orthorhombic Y₂TaNbO₈ (C222), +1.2% strain applied along the [001] axis
functional: DFT-PBE
remark: doubtful
mean electron mass: 0.50 m_e

orthorhombic Sn₂ZrTiO₆ (Pmm2), +3% [001] uniaxial strain, lateral dimensions fixed
functional: DFT (LDA)
mean electron mass: 0.34 m_e

hexagonal Y₂InGaO₆ (P6̄m2), +1% biaxial strain parallel to (101̄0), zero out-of-plane strain
functional: DFT-PBEsol
mean electron mass: 0.37 m_e

trigonal CuP₂SbSe₆ (P3̄1c), +1.6% biaxial strain parallel to (112̄0), zero out-of-plane strain
functional: GLLB-SC
mean electron mass: 0.23 m_e

MoWS₄, two-dimensional structure, uniaxially strained in-plane by +3%, normal to a shortest lattice vector
functional: LAK
mean electron mass: 0.38 m_e

orthorhombic Fe₂TiO₅ (Cmc2₁), +3% [100] uniaxial strain, lateral dimensions fixed
functional: DFT-PBE
mean electron mass: 2.32 m_e

GeTe, two-dimensional structure, ε_biax = +1.5% in plane
functional: RPBE
mean electron mass: 0.09 m_e

cristobalite-type BPO₄ (I4̄), -1% strain applied along the [110] axis
functional: RPBE
mean electron mass: 0.59 m_e

tetragonal YSc₂N₃ (P4/mmm)
functional: SCAN
remark: doubtful
mean electron mass: 0.22 m_e

rhombohedral Al₇As₄Sb₃ (R3m), -4.5% isotropic strain within the (0001) plane
functional: rev-vdW-DF2
remark: doubtful: the gap is so narrow that the bands may be inverted
mean electron mass: 0.31 m_e

InGaScAlO6 (Cm), -1.5% biaxial strain in the (001) plane
functional: DFT-PBE
mean electron mass: 0.34 m_e

rhombohedral Mg₆ZnO₇ (R3̄m), -1% strain applied along the [112̄0] axis
functional: DFT-r2SCAN
mean electron mass: 0.49 m_e